{"compound": "As vacancy near the interface of pseudomorphic Al0.25Ga0.75As on GaAs(001)", "system": "7.8 Å into the Al0.25Ga0.75As from interface 2, at a site bonded to 1 Al + 3 Ga", "method": "TASK", "remark": "one site in one model; not converged with the cell's size; the same calculation in HSE06 missed its lab check", "-1/-3 trap level above the GaAs valence band edge [eV]": 1.05}
{"compound": "substitutional Ga on an As site near the Al2O3/GaAs(001) interface with As-terminated GaAs", "system": "3.4 Å into the GaAs from interface 2, the lower As-terminated (001) face of GaAs against Al2O3, at a site bonded to 4 Ga", "method": "r2SCAN meta-GGA", "remark": "one site in one model; not converged with the cell's size; the same calculation in HSE06 missed its lab check", "0/-1 trap level above the GaAs valence band edge [eV]": 0.25}